With ωB97M(2)//PBE0-D3(BJ), we obtain for the gas-phase reaction As(CF3)Cl2 → AsCl2 + CF3 a bond dissociation enthalpy at 298 K of 241.6 kJ/mol.
With PBE0-D3(BJ), we obtain for the gas-phase reaction CrF → Cr + F a bond dissociation enthalpy at 298 K of 462.7 kJ/mol and a reaction entropy at 298 K and 1 bar of 94 J/(mol K).
With CCSD(T)//PBE0-D3(BJ), we obtain for the gas-phase reaction Cu(acac)(C2H4) → Cu(acac) + C2H4 (acac: acetylacetonato) a bond dissociation enthalpy at 298 K of 162.6 kJ/mol.
With ωB97M-V//PBE0-D3(BJ), we obtain for the gas-phase reaction In(nBu)Cl2 → InCl2 + nBu (remark: not checked against measurements) a bond dissociation enthalpy at 298 K of 254.4 kJ/mol, a Gibbs energy of reaction at 298 K and 1 bar of 199 kJ/mol, a Gibbs energy of reaction at 500 K and 1 bar of 159 kJ/mol and a Gibbs energy of reaction at 700 K and 1 bar of 119 kJ/mol.
With PBE0-D3(BJ), we obtain for the gas-phase reaction SnH3Ph → SnH3 + Ph (remark: not checked against measurements) a bond dissociation enthalpy at 298 K of 312.3 kJ/mol and a reaction entropy at 298 K and 1 bar of 149 J/(mol K).
Calculations on the gas-phase reaction Ni(C2Me2)(CO)3 → Ni(C2Me2)(CO)2 + CO (C2Me2: 2-butyne) with ωB97M(2)//PBE0-D3(BJ) (remark: this method missed its lab check) yield a bond dissociation enthalpy at 298 K of 83.8 kJ/mol.
With ωB97M-V//PBE0-D3(BJ), we obtain for the gas-phase reaction Mo(NtBu)2(OtBu)2 → Mo(NtBu)2(OtBu) + OtBu (remark: not checked against measurements) a bond dissociation enthalpy at 298 K of 386.7 kJ/mol, a Gibbs energy of reaction at 298 K and 1 bar of 318 kJ/mol, a Gibbs energy of reaction at 500 K and 1 bar of 269 kJ/mol and a Gibbs energy of reaction at 700 K and 1 bar of 220 kJ/mol.
Calculations on the gas-phase reaction Si(CF3)(NMe2)3 → Si(NMe2)3 + CF3 with ωB97M-V//PBE0-D3(BJ) yield a bond dissociation enthalpy at 298 K of 404.6 kJ/mol, a Gibbs energy of reaction at 298 K and 1 bar of 348 kJ/mol, a Gibbs energy of reaction at 500 K and 1 bar of 308 kJ/mol and a Gibbs energy of reaction at 700 K and 1 bar of 270 kJ/mol.
With PBE0-D3(BJ), we obtain for the gas-phase reaction Ge(NH2)(NMe2)3 → Ge(NMe2)3 + NH2 (remark: not checked against measurements) a bond dissociation enthalpy at 298 K of 341.7 kJ/mol and a reaction entropy at 298 K and 1 bar of 168 J/(mol K).
With CCSD(T)//PBE0-D3(BJ), we obtain for the gas-phase reaction HfCl3(StBu) → HfCl3 + StBu (remark: not checked against measurements) a bond dissociation enthalpy at 298 K of 378.8 kJ/mol.
With r²SCAN-D4//PBE0-D3(BJ), we obtain for the gas-phase reaction BiMe2(CF3) → BiMe2 + CF3 (remark: not checked against measurements) a bond dissociation enthalpy at 298 K of 207.0 kJ/mol.
With ωB97M(2)//PBE0-D3(BJ), we obtain for the gas-phase reaction Sc(vinyl)Cl2 → ScCl2 + vinyl (remark: not checked against measurements) a bond dissociation enthalpy at 298 K of 343.2 kJ/mol.
Calculations on the gas-phase reaction InF3(SMe2) → InF3 + Me2S with ωB97M(2)//PBE0-D3(BJ) (remark: this method missed its lab check) yield a bond dissociation enthalpy at 298 K of 125.1 kJ/mol.
With r²SCAN-D4//PBE0-D3(BJ), we obtain for the gas-phase reaction MgCp(OtBu) → MgCp + OtBu (remark: not checked against measurements) a bond dissociation enthalpy at 298 K of 377.9 kJ/mol.
Calculations on the gas-phase reaction Pd(CO)4 → Pd(CO)3 + CO with ωB97M-V//PBE0-D3(BJ) (remark: not checked against measurements) yield a bond dissociation enthalpy at 298 K of 33.9 kJ/mol, a Gibbs energy of reaction at 298 K and 1 bar of -10 kJ/mol, a Gibbs energy of reaction at 500 K and 1 bar of -42 kJ/mol and a Gibbs energy of reaction at 700 K and 1 bar of -73 kJ/mol.
With ωB97M(2)//PBE0-D3(BJ), we obtain for the gas-phase reaction SnCl3(NC4H8) → SnCl3 + NC4H8 (NC4H8: pyrrolidino) (remark: not checked against measurements) a bond dissociation enthalpy at 298 K of 253.7 kJ/mol.